Calculated properties

the study of doping limits (r²SCAN, against HSE06's band edges) gives orthorhombic Sr2Ge [Pnma] a n-type doping limit below the conduction-band bottom of -0.61 eV and a p-type doping limit above the valence-band top of -0.29 eV.
the study of doping limits (r²SCAN, against HSE06's band edges) predicts that SrCaSi [Pnma] has a n-type doping limit below the conduction-band bottom of -0.73 eV, a p-type doping limit above the valence-band top of -0.23 eV and a lower doping limit of -0.73 eV.